{"formula": "Mg2SeS", "sg": "P-4m2", "xc": "diffusion Monte Carlo on cohesion (with LDA's fixed nodes)", "atomisation energy per atom calculated with diffusion QMC [eV atom⁻¹]": 3.73}
{"formula": "SrCoF₅", "sg": "P2₁/c, No. 14", "xc": "r2SCAN+U", "incompressibility [GPa]": 64}
{"formula": "SmCu₂Sn₂", "sg": "P4/nmm, No. 129", "xc": "DFT (r2SCAN)", "enthalpy of formation [eV atom⁻¹]": -0.43}
{"formula": "Ba₃PdIn₂", "sg": "C2/c, No. 15", "xc": "DFT (r2SCAN)", "cell volume per atom [Å³ per atom]": 38.1}
{"formula": "SrAlH₅", "sg": "Pbcm, No. 57", "case": "(101) surface plane", "xc": "DFT (r2SCAN)", "surface energy σ [J/m²]": 0.37}
{"formula": "Sc₃FeAl₃Ge₂", "sg": "P-62m, No. 189", "xc": "DFT (r2SCAN)", "ρ_calc [g cm⁻³]": 4.53, "E_hull (compound itself excluded from the hull) [meV/atom]": -27, "cohesive energy per atom [eV atom⁻¹]": 4.61, "DOS at E_F [per eV per atom]": 0.16}
{"formula": "Fe5Co4", "sg": "I4/mmm", "xc": "r2SCAN with spin-orbit coupling in second variation", "r2SCAN orbital moment on the atom with the largest magnetic moment [μB]": 0.045}
{"formula": "ilmenite CdSnO₃", "sg": "R-3, No. 148", "xc": "the RPA on formation and cohesion (on r2SCAN's orbitals)", "RPA cohesive energy [eV atom⁻¹]": 4.03}
{"formula": "K₂S", "sg": "Fm-3m, No. 225", "xc": "r2SCAN+rVV10", "incompressibility [GPa]": 21}
{"formula": "Ni2In-type Rb₂S", "xc": "DFT (r2SCAN)", "G-modulus [GPa]": 8, "E [GPa]": 22}
{"formula": "VCoSb", "sg": "F-43m, No. 216", "case": "(110) surface plane", "xc": "DFT (r2SCAN)", "E_vac − E_F [eV]": 4.43}
{"formula": "MnGa₃", "sg": "P4₂/mnm, No. 136", "case": "(101) surface plane", "xc": "DFT (r2SCAN)", "E_vac − E_F [eV]": 4.37}